Simulation summary

Q: What does DFT-PBEsol give for RbNa2PS4 (I-42m)?
A: The Debye characteristic temperature from elastic data is 229.2 K.

Task: estimate the DFT (r2SCAN) result for Rh2SrSb2 (P3_221).
Answer: wavenumber of the lowest-lying optical phonon at the Brillouin zone centre (negative if imaginary) 47.85 1/cm

Q: What does DFT-PBEsol give for Cd2SiO4 (C2/m)?
A: The wavenumber of the lowest-lying optical phonon at the Brillouin zone centre (negative if imaginary) is 72.69 1/cm.

Task: estimate the r²SCAN+D4 result for Cs6OTeS (P3m1).
Answer: average volume per atom 39.5 Å3/atom

Task: estimate the hybrid DFT (HSE06) result for CuKSe (Cmcm).
Answer: heat of formation -0.83 eV per atom

Task: estimate the DFT (r2SCAN) result for PdPtRuTa (Pmmm).
Answer: heat of formation -0.50 eV per atom

Task: estimate the hybrid DFT (HSE06) result for MgCdZnO3 (P3m1) (+1.5% uniaxial strain along [1-100]).
Answer: calculated smallest direct gap 1.985 eV

Q: What does DFT (LDA) give for Sn7S2SeTe4 (R3m) (at the lattice parameters of Ge7S2SeTe4)?
A: The electronic density of states near the Fermi level (within about 0.4 eV) is 0.184 states/eV per atom.